Computed values

crystal	symmetry	case	theory	remark	substitution energy [eV]
LaCo4B	P6/mmm	Sr substituting for La (20-fold site), 1 in 6	PET-OMat-S (machine-learned potential)	-	1.32
Ga<sub>2</sub>Ag<sub>2</sub>STe<sub>3</sub>	#5	P at the Te position (P<sub>Te</sub>) (site 1 of 2), 1 in 12	r2SCAN+D4	doubtful: it includes the strain energy of another functional's geometry	0.98